First-principles data

| Compound | Case | Theory | Remark | Result |
|---|---|---|---|---|
| AlN | $\mathrm{Sr_{Al}}$, overall spin moment 1 μB when the defect charge is 0, 0 μB when it is -1 | HSE06 + one-dimensional multiphonon theory | the carrier changes its orbital on the way; from an extrapolated curve; depends on where the coupling is taken; such values missed their lab check badly, and real capture can be far faster | direct NMP hole capture cross section, 300 K, charge state -1 2.1e-14 cm²; direct NMP hole capture cross section, 150 K, charge state -1 2.8e-14 cm²; direct NMP hole capture cross section, 450 K, charge state -1 2e-14 cm²; hole capture coefficient C$_{p}$ at 300 K by direct multiphonon capture, initial charge state -1 1.9e-07 cm³/s; local Arrhenius activation energy of the cross-section for capturing a hole at charge -1, near 300 K 0.00 eV |
| SiHCl$_{3}$ on Si-terminated C54 TiSi$_{2}$(111) with 8.8 preadsorbed Br atoms per nm² | surface cell area 1.36 nm² | optB88-vdW//rev-vdW-DF2 | the same calculation in rev-vdW-DF2 missed its lab check on clean surfaces; the surface itself rearranges; a pose with a barely broken bond is lower; an adsorbed state may be short-lived; the layer has a lower arrangement that the search missed; the search may have missed a lower arrangement of the layer; may include a further rebuilding of the surface; the layer is metastable | adsorption energy relative to that on the clean surface (positive = destabilized) -0.03 eV |